Ge-substituted BP (F-43m, P-site dopant fraction 6.25%, dopant concentration 2.7×10²¹ cm⁻³), neutral dopants in a periodic supercell, undoped r2SCAN lattice parameters, without SOC | LAK on r2SCAN geometries (remark: the same calculation in HSE06 missed its lab check) | hole optical effective mass 0.462 m0 | unscreened plasma frequency 2.83 eV
AlSb (space group F-43m) doped with 5.4×10²⁰ cm⁻³ Ge occupying 3.12% of the Sb sublattice, periodically repeated neutral impurity, at the pure host's r2SCAN+rVV10 lattice constants, SOC not included | LAK on r2SCAN geometries (remark: the same calculation in HSE06 missed its lab check) | hole optical effective mass 0.423 m0 | unscreened plasma frequency 1.32 eV
2H-MoSe2 (space group P63/mmc) with P replacing 1% of the Se atoms (3.2×10²⁰ cm⁻³), neutral dopants periodically arranged in the layered bulk, cell fixed to the undoped r2SCAN+rVV10 one, spin-orbit interaction omitted | LAK on r2SCAN+rVV10 geometries (remark: the same calculation in HSE06 missed its lab check; the mass is rough, as the band is strongly mixed) | hole optical effective mass 1.05 m0 | unscreened plasma frequency 0.651 eV
AlAs (space group F-43m) doped with 6.8×10²⁰ cm⁻³ Si occupying 3.12% of the As sublattice, neutral dopants in a periodic supercell, undoped r2SCAN lattice parameters, without SOC | TASK on r2SCAN geometries (remark: the same calculation in HSE06 missed its lab check; the mass is rough, as the band is strongly mixed) | hole optical effective mass 0.559 m0 | unscreened plasma frequency 1.30 eV